Simulation summary

When Mo$_{Ge}$ in rutile germania (total magnetization (μB): 0 for q = +2, 1 for q = +1) is calculated with DFT-r2SCAN (remark: such barriers missed their lab check, and real ones can be far lower), the classical e⁻ capture barrier (CCD curve crossing, q$_{initial}$ = +2) is 0.53 eV, the ΔE$_{b}$ for e⁻ capture (Marcus), initial charge state +2 is 0.75 eV, the classical barrier to hole trapping by the defect in charge state +1, from configuration-coordinate curves is 0.18 eV and the ΔE$_{b}$ for h⁺ capture (Marcus), initial charge state +1 is 0.18 eV.

We ran r2SCAN with half a core hole on an O atom (neighbours Ga at 1.84 Å (which has 4 O), In at 2.18 Å (6 O), In at 2.20 Å (5 O); 2.19 Å from the defect) at an O vacancy (charge +2; the missing O was bonded to 2 In and 1 Ga; nearest metals In at 2.0 Å, In at 2.1 Å, Ga at 2.4 Å, In at 2.9 Å and Ga at 3.4 Å) in amorphous indium gallium oxide with an atomic In:Ga ratio of 2:1 (1 eV smearing, energy calibration from the experimental ZnO peak position) (remark: such values missed their lab check; a learned potential made the glass; includes a lasting rearrangement of the glass) and found that its oxygen K-edge XAS onset (0.25 Mb cross-section threshold) is 531.83 eV, its O K-edge absorption centroid position in the 528–548 eV window is 538.55 eV, its energy position of peak 1 of 2 in the O K-edge X-ray absorption near-edge structure is 533.8 eV and its position of the 2nd of 2 oxygen K-edge absorption peaks is 536.9 eV.

We ran LC-ωPBE-D3(BJ)/SMD//B3LYP-D4 on hydrolysis of the Si–Ge bond in the SiGe cluster model SiH$_{2}$(GeH$_{3}$)-GeH$_{3}$ by H2O in aqueous solution (associative pathway in pure water, 6 extra explicit H2O) (remark: this method missed its lab check; in ωB97M-V/SMD it lies below a neighboring minimum, so is no barrier from that side) and found that its G$_{rel}$ of the 1st TS (Si–O formation with 2-fold H transfer, 25 °C, separated reactants as reference) is 96.9 kJ/mol and its ΔG(TS3, 2 H transfers) vs. separated reactants at 25 °C is 98.6 kJ/mol.

We ran r2SCAN+rVV10 on the band of the antisymmetric C-H stretch of CH2 bonded to C and Zn (mixed with the antisymmetric C-H stretch of CH3 bonded to C; one mode per cell) at the reacting site after the step ZnEt2 → ZnEt* + Et* on bare Ir(111) surface (cell covering 1.0 square nanometres) (remark: the product may have lower forms) and found that its average length of the stretching bonds is 1.095 Å.

We ran optB88-vdW//rev-vdW-DF2 on SiH$_{2}$I$_{2}$* scission to SiH$_{2}$I* + I* on Si-terminated IrSi (011) (axis convention b < a < c) precovered by 5.1 F nm⁻² (1.57 nm² of surface per periodic cell) (remark: the same calculation in rev-vdW-DF2 missed its lab check on clean surfaces' barriers; the clean surface's value is doubtful) and found that its transition-state energy relative to that on the clean surface, both referenced to the gas phase is 0.20 eV.

We ran HISS on Si on Hf's site near the interface of amorphous HfO2 on amorphous InGaZn4O7 (2.5 Å into the amorphous HfO2 from interface 1, at a site bonded to 7 O) (remark: one site in one model; a metastable level in HSE06; includes a wider rearrangement of the stack; involves a charge at which the stack's own anions bond to each other; not converged with the cell's size; the same calculation in HSE06 missed its lab check) and found that its (+2/+1) charge transition level above the VBM of amorphous InGaZn$_{4}$O$_{7}$ is 2.39 eV.

We ran r2SCAN+rVV10 on the etch step (*O)SiF3 + SF4(g) → *OSF3 + SiF4(g) (SF4 breaking the last Si-O back bond; once the site has reacted with 1 HF) on geminal-silanol-terminated α-quartz SiO$_{2}$(0001) (9.7 OH nm⁻²) (computational cell spanning 1.44 nm² in the surface plane) (remark: the saddle may be that of another motion) and found that its zero-point correction to the activation barrier (from an intermediate) is -0.02 eV and its zero-point energy difference, transition state minus isolated reactants is 0.02 eV.

When a surface O atom (bonded to H, and to Al of the adsorbate; accepting an H bond from O; 1.0 Å above the adsorbate-free surface's top heavy atom) beside reacted AlMe2(OiPr) (turned into C5H14AlO2 (with OH from the slab, on Si)) on dimer-reconstructed Si$_{0.5}$Ge$_{0.5}$(100) bearing OH on Si and H on Ge in all dimers, in an alternating left-right pattern along the row (adsorbed at an areal density of 0.82/nm²) is calculated with r2SCAN on r2SCAN+rVV10 geometries (remark: one random arrangement of the alloy; other products may be lower), the Bader charge on O in the ground state is -1.44 e and the Bader atomic charge q(O) in the core-hole final state, hole charge counted is -0.90 e.

When the (Mg$_{Si}$ + P$_{Si}$) complex in 4H-silicon carbide (4H polytype, charge 0, spin 1/2, on the quasi-cubic site of Si and the quasi-cubic site of Si, about C1 symmetry, nucleus: Si with 4 C at 1.85 to 1.89 Å, 1.85 Å from the atom with the most spin) is calculated with r2SCAN on HSE06 geometries (remark: the isotropic part lacks core polarization), the isotropic ²⁹Si hyperfine parameter A$_{iso}$ is 26.1 MHz and the anisotropic ²⁹Si hyperfine constant b (A∥ = a + 2b) is 0.55 MHz.

When the intermediate in the aqueous cleavage of the Si-O bond of Si(OH)2-O in the ring Si(OH)2O(SiH2O) (a cluster model of strained SiO2) by two HF (3 further explicit waters, etchant at 1 mol/L, its parts already together, associative path; at this point: adduct) is calculated with B3LYP-D4/C-PCM, the Si–O(leaving group) distance is 1.881 Å, the new-bond length d(Si–F) is 1.659 Å and the ∠(new bond, bond to LG) is 173 °.

When a near-interfacial O_i defect in the SiO$_{2}$-on-4H-SiC(11$\bar{2}$0) structure (1.7 Å into the amorphous SiO2 from interface 1, bonded to 1 O + 1 Si at charge 0, bonded to 2 Si at charge -2, Fermi level at the VBM of 4H-SiC, against O2 molecules) is calculated with DFT-HSE06 (remark: one site in one model; not checked against measurements), the formation energy, charge state 0 is 0.75 eV.

We ran DFT-PBEsol on the band of the C-C stretch of CH3 bonded to C (mixed with the C-C stretch of C bonded to three C and Ru; the lower in wavenumber of 2 such; one mode per cell) at the reacting site after the step Ru(dmbd)(CO)3 → Ru(dmbd)(CO)2* + CO* (dmbd = 2,3-dimethylbutadiene) on bare Mo(110) surface (cell covering 1.1 square nanometres) (remark: such values missed their lab check in r2SCAN+rVV10; the product may have lower forms) and found that its harmonic wavenumber is 717 cm^-1.

We ran HSE06 on r2SCAN geometries on a Zn atom (bonded to 4 O; 3.53 Å from the defect) at an O vacancy holding one H (charge +1; as H on metal; the missing O was bonded to 2 Ga and 2 Zn; nearest metals Zn at 1.8 Å, Ga at 1.9 Å, Ga at 2.4 Å, Zn at 2.4 Å and Ga at 3.5 Å) in amorphous multicomponent oxide with In, Ga and Zn cations in a mole ratio of 1:3:6 (remark: such values missed their lab check; a learned potential made the glass) and found that its ⁶⁷Zn NMR quadrupolar coupling parameter C_Q is 15.2 MHz.

We ran ωB97M-V//ωB97X-D3(BJ) on the gas-phase dissociative ionization e⁻ + YCl2(NMe2) → YCl(NMe2) + Cl⁺ + 2 e⁻ (remark: not checked against measurements) and found that its 0 K thermochemical threshold energy is 18.46 eV.

We ran detailed balance with unit sticking on optB88-vdW//rev-vdW-DF2 on the AlH$_{2}$(Me-amd) fragment at the Al/Ni-terminated NiAl (110) surface (Me-amd: N,N'-dimethylacetamidinate) (remark: the same calculation in rev-vdW-DF2 missed its lab check on binding energies) and found that its log10 k$_{des}$(300 °C) in s⁻¹ is -0.2 and its log10 k$_{des}$(400 °C) in s⁻¹ is 2.3.

When the (N$_{O}$ + P$_{Si}$) complex in hafnon (hafnium silicate) (charge -1, spin 1/2, about C1 symmetry, nucleus: O with 1 Si at 1.61 Å and 2 Hf at 2.17 to 2.18 Å, 2.17 Å from the atom with the most spin) is calculated with DFT-HSE06 (remark: this charge is never the stable one), the a$_{iso}$(¹⁷O) is 8.03 MHz, the ¹⁷O dipolar hyperfine coupling T (A∥ = a$_{iso}$ + 2T) is -1.55 MHz, the Voronoi spin population of the atom is 0.044 electrons, the integrated s spin density inside the atomic PAW sphere is -0.001 electrons and the atomic p spin population ρ$_{p}$ (PAW sphere) is -0.001 electrons.

When Fe on Ga's site next to Sn on Ga's site in wurtzite GaN [P63mc] (charge 0, spin 2, about Cs symmetry, nucleus: Ga with 4 N at 1.92 to 1.96 Å, 3.08 Å from the atom with the most spin, mean of 2 alike) is calculated with DFT-HSE06 (remark: the isotropic part lacks core polarization), the ⁶⁹Ga A-tensor eigenvalue of least magnitude is 6.13 MHz, the ⁶⁹Ga A-tensor eigenvalue of intermediate magnitude is 6.95 MHz and the principal value of A(⁶⁹Ga) with the greatest magnitude is 8.62 MHz.

We ran PBEsol ΔSCF on HSE06 geometries on a Ga atom (bonded to 3 N at 1.91 to 1.93 Å and 1 O at 1.99 Å; 3.9 Å from the defect's centre; 0.9 Å into the GaN from the interface at the Ga face (0001) of GaN) at an O vacancy with added H (charge +3; 2.7 Å into the amorphous Al2O3 from the interface at the Ga face (0001) of GaN) in a stack of Al2O3 on GaN(0001) (remark: atoms' shifts narrowly missed their lab check; one small model of the interface; the glass has partly ordered; includes a wider rearrangement of the stack; atoms move off their sites; the passivant doesn't stay bonded at the defect) and found that its Ga 2p BE shift vs. the same atom without the defect is 1.13 eV, its contribution of initial-state effects to the gallium 2p XPS shift compared with the same atom without the defect is 1.17 eV and its final-state relaxation contribution to the Ga 2p BE shift vs. the same atom with no defect is -0.04 eV.

When the aqueous cleavage of the Al-O bond of Al(OH)2(H2O)-OSi(OH)3 (a cluster model of a silicate of Al) by water (helped by NH3) (3 further explicit waters, etchant at 1 mol/L, hydrolysis) is calculated with ωB97M-V/C-PCM//B3LYP-D4 (remark: this method missed its lab check; includes the metal's uptake of water; the metal may hold too few waters; forms with a further bridge, which can be much lower, were left out), the TS Gibbs energy relative to the separated reactants at 25 °C (Al-O breaks, H transfers) is 25.0 kJ/mol.

We ran rev-vdW-DF2 on r2SCAN+rVV10 geometries on the reaction Si-H + HBr → Si-Br + H2 of one molecule with one Si-H bond in Si-rich a-SiN:H with 13 at.% H (Si$_{52}$N$_{56}$H$_{16}$ model) (at one 1.5 Å bond picked for a low transition state and for a low product, with the attacked Si bonded to 1 H, 2 N and 1 Si, and the leaving H to 1 Si) (remark: not checked against measurements; the glass is a bond-switching model) and found that its ΔE(free molecule + empty glass → pre-reaction complex) is -0.29 eV.

We ran r2SCAN+rVV10 on rev-vdW-DF2 geometries on an ordered monolayer of the phosphonic acid C18H39O3P (R-PO(OH)2 → RPO3H* + ½ H2, R = octadecyl) on bare WC(0001), ending in W (3.9 molecules/nm², 2 per cell) (remark: not checked against measurements) and found that its energy change per molecule on reaction of the gas with the uncoated surface (negative if energy is released) is -4.21 eV and its φ (uncoated substrate) is 5.15 eV.

When S-covered (11.5 per nm²) rearranged C54-TiSi$_{2}$(001), starting from the bare surface (simulation cell with a 1.57 nm² cross-section parallel to the surface) is calculated with r2SCAN+rVV10 (remark: a rebuilt layer, which a real surface needn't reach), the Φ is 5.00 eV and the work function change relative to the unmodified surface is 0.50 eV.

When a Zn atom (bonded to 4 O; 3.73 Å from the defect) at an O vacancy (charge +2; the missing O was bonded to 2 In and 1 Zn; nearest metals In at 2.1 Å, Zn at 2.4 Å, In at 3.0 Å, Zn at 3.0 Å and In at 3.2 Å) in amorphous indium zinc oxide with an atomic In:Zn ratio of 2:1 is calculated with DFT-r2SCAN (remark: such values missed their lab check; a learned potential made the glass; includes a lasting rearrangement of the glass), the ⁶⁷Zn NMR quadrupolar coupling parameter C_Q is 29.0 MHz and the η$_{Q}$ is 0.80.

We ran r2SCAN on rescaled PBEsol geometries on a freestanding (110) thin film (t = 0.73 nm) of nickel [Fm$\bar{3}$m, cubic] (6 atomic layers thick, [1$\bar{1}$0] transport direction, T = 300 K) (remark: not checked against measurements) and found that its conductance per unit width in the ballistic limit (Fermi energy shifted by -0.2 eV) is 14.2 G₀/nm, its conductance per unit width in the ballistic limit (Fermi energy shifted by -0.1 eV) is 15.0 G₀/nm, its conductance per unit width in the ballistic limit (Fermi energy shifted by +0.1 eV) is 14.7 G₀/nm and its conductance per unit width in the ballistic limit (Fermi energy shifted by +0.2 eV) is 14.6 G₀/nm.

We ran RPBE on rescaled r2SCAN geometries on Cl trapped at a vacancy in Au [Fm-3m] (Cl next to 12 Au, including the vacancy's formation, Cl taken from Cl2 gas) (remark: not checked against measurements) and found that its solution energy E$_{sol}$ excluding zero-point energy is 1.31 eV and its impurity solution energy after r2SCAN zero-point correction is 1.32 eV.

We ran PBE0-D3(BJ)/SMD//B3LYP-D4 on the splitting of the Si–Si bond of the Si model cluster SiF$_{3}$-SiF$_{3}$ on reaction with the OH⁻ anion under aqueous conditions (plus 3 explicit H2O, etchant conc. 1 M, proceeding associatively) (remark: this method missed its lab check; the vibrations don't confirm a saddle) and found that its free energy of the Si–O bond-forming transition state TS3 relative to the isolated reactants at 25 °C is -60.7 kJ/mol.

When an N dangling bond (backed by two Si) with added H near the interface of Si$_{3}$N$_{4}$ on the polar faces of Al$_{0.25}$Ga$_{0.75}$N (amorphous Si$_{3}$N$_{4}$ on Al$_{0.25}$Ga$_{0.75}$N(0001) (metal polarity), interface 1, 5.4 Å into the Si$_{3}$N$_{4}$) is calculated with DFT-HSE06 (remark: one site in one model; a lower structure may be missing; not checked against measurements), the energy released on binding a free H atom with the Fermi level in the middle of the Al$_{0.25}$Ga$_{0.75}$N band gap is 4.76 eV and the binding energy with respect to free atomic hydrogen for a Fermi level at the Al$_{0.25}$Ga$_{0.75}$N conduction-band edge (positive means favourable) is 2.99 eV.

When solid Ir(C5Me5)(cod) (molecular crystal, space group P21/c, 4 formula units per primitive cell, hypothetical packing copied from the Co analogue) is calculated with r2SCAN-D4//rev-vdW-DF2 (remark: the same calculation in rev-vdW-DF2 missed its lab check on differences between like compounds; melting and decomposition are ignored; this method overstates metal-organics' vapor pressures, on average over tenfold), the log10(p$_{vap}$/Pa) at 25 °C is -0.6, the log10(p$_{vap}$/Pa) at 75 °C is 1.9, the log10(p$_{vap}$/Pa) at 125 °C is 3.7, the log10(p$_{vap}$/Pa) at 175 °C is 5.1 and the solid–vapour equilibrium temperature at 1 Torr is 355 K.

When a C atom (bonded to 3 H and N; one of 4 alike) of intact adsorbed W(NtBu)2(NMe2)2 on non-crystalline Al$_{2}$O$_{3}$ carrying 7.2 OH per nm² of surface (adsorbed at an areal density of 0.45/nm²) is calculated with HSE06 ΔSCF on r2SCAN+rVV10 geometries (remark: its lab check passed, but had no case like this; one small patch, and a learned potential made the glass; the surface is metastable, as it has a lower form; at best metastable, as a reacted form is lower), the C 1s core ionization energy (relative to the vacuum level of the surface with no adsorbate, calibrated using one experimental peak) is 290.02 eV.

We ran ωB97M-V/SMD//B3LYP-D4 with 12 explicit outer waters on aqueous [GeCl$_{2}$(OH)$_{2}$(H$_{2}$O)] + 2 H⁺ + 2 e⁻ ⇌ [GeCl$_{2}$(H$_{2}$O)] + 2 H$_{2}$O (remark: the method's mean absolute error on like measurements is 0.19 V) and found that its standard electrode potential relative to the standard hydrogen electrode (SHE) is -0.08 V.

When non-polar orthorhombic HfO$_{2}$ (space group Pbcn) doped with 6.25 cat.% La and charge-balanced by oxygen vacancies on 1.56% of oxygen sites (Hf$_{30}$La$_{2}$O$_{63}$ SQS supercell, one configuration, matched to the polar phase's (001) plane at -2% biaxial strain, own lowest-energy orientation) is calculated with r2SCAN+rVV10, the crystal volume per cation-sublattice site is 36.28 Å³ and the average biaxial film stress σ$_{f}$ (compressive negative) is -2.9 GPa.

We ran DFT-r2SCAN on a single additional Mn atom in ditantalum nitride [P$\bar{3}$1m, trigonal] (having replaced one N by kick-out, that N pushed off its site) and found that its Mn Bader charge is -1.11 e, its local magnetic moment on Mn is 0 μ_B, its V$_{rel}$ is 14.8 Å³, its d$_{min}$(Mn-N) is 2.11 Å and its d$_{min}$(Mn-Ta) is 2.33 Å.